When N_Si at a 60-degree perfect dislocation in Si [Fd-3m, cubic] (Burgers vector 1/2⟨110⟩, line along ⟨110⟩, glide plane (111), core structure: glide set, with a 5/7 ring and its core atoms paired along the line, one defect per 15.4 Å of line) is calculated with HSE06 on r2SCAN geometries (remark: the same calculation in r2SCAN missed its lab check), the binding energy to the dislocation (positive if they attract, charge 0) is 2.18 eV and the binding energy to the dislocation (positive if they attract, charge +1) is 2.02 eV.
We ran HSE06 on r2SCAN geometries on boron interstitial at the 30-degree Si-core basal-plane Shockley partial in C1 Si1 [P63mc, hexagonal] (4H polytype, Burgers vector 1/3⟨1-100⟩, line along ⟨11-20⟩, glide plane (0001), core structure: glide set, with its core atoms paired along the line, one defect per 12.3 Å of line) (remark: the same calculation in r2SCAN missed its lab check in Si) and found that its binding energy to the dislocation (positive if they attract, charge +1) is 2.33 eV and its binding energy to the dislocation (positive if they attract, charge -1) is 2.71 eV.
We ran HSE06 on r2SCAN geometries on Mn_Ge at the 90° Shockley partial in Ge [Fd-3m, cubic] (Burgers vector 1/6⟨112⟩, line along ⟨110⟩, glide plane (111), core structure: glide set, with the single-period reconstruction, one defect per 16.1 Å of line) (remark: the same calculation in r2SCAN missed its lab check in Si; the clean core has a lower form, which was corrected for; an electronic state is unsure) and found that its binding energy to the dislocation (positive if they attract, Fermi level 0.04 eV above the valence band) is 1.22 eV and its binding energy to the dislocation (positive if they attract, Fermi level 0.61 eV above the valence band) is 0.94 eV.
When Al-site B at a perfect 60° dislocation with Al core in Al1 As1 [F-43m, cubic] (Burgers vector 1/2⟨110⟩, line along ⟨110⟩, glide plane (111), core structure: glide set, with a 5/7 ring and a single period, one defect per 16.1 Å of line) is calculated with HSE06 on r2SCAN geometries (remark: the same calculation in r2SCAN missed its lab check in Si), the binding energy to the dislocation (positive if they attract, charge 0) is 0.91 eV.
When gold on the boron sublattice at the As-core 30° Shockley partial dislocation in As1 B1 [F-43m, cubic] (Burgers vector 1/6⟨112⟩, line along ⟨110⟩, glide plane (111), core structure: glide set, with its core atoms paired along the line, one defect per 13.5 Å of line) is calculated with HSE06 on r2SCAN geometries (remark: the same calculation in r2SCAN missed its lab check in Si), the binding energy to the dislocation (positive if they attract, Fermi level at mid-gap, charge 0 at the core and -1 in the bulk) is 2.02 eV, the binding energy to the dislocation (positive if they attract, charge 0) is 2.24 eV and the binding energy to the dislocation (positive if they attract, charge -2) is 2.40 eV.
We ran HSE06 on r2SCAN geometries on Fe on Ga's site at the Ga core of the Lomer edge dislocation in GaAs [F-43m] (Burgers vector 1/2⟨110⟩, line along ⟨110⟩, glide plane (001), core structure: 5/7 ring, one defect per 16.0 Å of line) (remark: the same calculation in r2SCAN missed its lab check in Si; may be much too strong, as the cell's other dislocations add to the shear; includes the potential of a charged line, which depends on the cell; the crystal between the cell's cores is strongly sheared) and found that its binding energy to the dislocation (positive if they attract, Fermi level 0.28 eV above the valence band) is 0.24 eV.
When Ni in an interstitial site at the P core of the perfect 60° dislocation in Ga1 P1 [F-43m, cubic] (Burgers vector 1/2⟨110⟩, line along ⟨110⟩, glide plane (111), core structure: glide set, with a 5/7 ring and a single period, one defect per 15.4 Å of line) is calculated with HSE06 on r2SCAN geometries (remark: the same calculation in r2SCAN missed its lab check in Si), the binding energy to the dislocation (positive if they attract, Fermi level 0.68 eV above the valence band) is 1.63 eV and the binding energy to the dislocation (positive if they attract, Fermi level 1.51 eV above the valence band) is 1.34 eV.